Formula & Space group & System & lab value & Method & Remark & Calculated electronic band gap [eV] \\
\hline
ordered Mg0.5Zn0.5S0.5Se0.5 & P4/mmm, no. 123 & - & - & PBEsol & - & 0.00 \\
WRuNi2 & I-4m2, no. 119 & - & - & MS-B86bl & - & 0.00 \\
cubic BaTiO3 & Pm-3m & - & band gap = 3.41 eV (thermal gap from high-temperature equilibrium conductivity (above 600 C), conductivity minimum vs PO2) & SCAN & - & 2.17 \\
MgSnF6 (magnesium hexafluorostannate) & Fm-3m, no. 225 & at 16 GPa & - & r²SCAN & - & 7.06 \\
NaLi2AgI4 & I-42m, no. 121 & -3% uniaxial strain along [110] & - & TPSSh & - & 4.07 \\
Rb2NbSeCl5 & I4mm, no. 107 & - & - & HSEsol & - & 2.51 \\
Cd4MnSeTe4 & R3m, no. 160 & - & - & HSE06 & not the ground state & 1.08 \\
ordered Mg0.5Zn0.5SnSe1.5Te0.5 & Cm, no. 8 & - & - & GW (G0W0@r2SCAN) & - & 1.03 \\
Au3ZnGa2 & P4/mmm & - & - & HSE12s & - & 0.00 \\
Ti3Mo2 & R-3m & +1% biaxial strain in the (0001) plane & - & PBEsol & - & 0.00 \\
Ga2AlBAs4 & P3m1 & on the lattice of Ga2AlBP4 & - & r²SCAN & - & 0.45 \\
SrCu2O3 & Pmmn, no. 59 & -1.5% uniaxial strain along [001] & - & HSE06 & - & 0.00 \\
NbVPt8 & Cmmm, no. 65 & on the lattice of NbVAu8 & - & HSE06 & - & 0.00 \\
V2CoSi2 & Immm, no. 71 & - & - & HSE06 & - & 0.00 \\
LaYO4 & P1, no. 1 & +4.5% biaxial strain in the (010) plane, other dimensions held & - & PBEsol0 & - & 5.02 \\
Hf2SnS6 & C2/m, no. 12 & - & - & HSE06 & - & 1.56 \\
In4P3Te & Pm-3m, no. 221 & - & - & WC & - & 0.00 \\
CuZn2Al & Pmm2, no. 25 & - & - & HSE12s & - & 0.00 \\
La2BiSb & P4/mmm & - & - & r2SCAN+rVV10 & - & 0.00 \\
TiRhAu & C2/c, no. 15 & on the lattice of TiRhCu & - & vdW-DF-C09 & - & 0.00 \\
Al2CS & P-4m2, no. 115 & - & - & LDA & - & 0.36 \\
ordered BeS0.5Te0.5 & I-42d, no. 122 & +1.2% biaxial strain in the (001) plane & - & GAM & - & 2.43 \\
Hf2SnSe6 & P-3m1 & - & - & HSE06+D3 & - & 1.20 \\
TiTaIn2 & P4/mmm, no. 123 & - & - & HISS & - & 0.00 \\
ordered In0.25Ga0.75P0.25As0.75 & R3m, no. 160 & +3% uniaxial strain along [1-100] & - & r2SCANh & - & 0.80 \\
HfTi4S10 & C2/m & -1.6% biaxial strain in the (001) plane & - & r2SCAN+rVV10 & - & 0.15 \\
TiSi4C5 & I-4, no. 82 & +2.4% biaxial strain in the (001) plane & - & r²SCAN & - & 2.21 \\
TiIr6Rh & Fm-3m & - & - & r²SCAN & - & 0.00 \\
TiGeO4 & Cmmm & - & - & HLE16 & - & 1.31 \\
NbBSe & R-3m, no. 166 & +1.5% uniaxial strain along [1-100] & - & HSE06+D3(BJ) & - & 0.00 \\
SiSbH & P3m1, no. 156 & - & - & r2SCAN+D3(BJ) & - & 1.66 \\
Y3GaN & Pm-3m, no. 221 & -0.8% uniaxial strain along [001] & - & PBEsol & - & 0.00 \\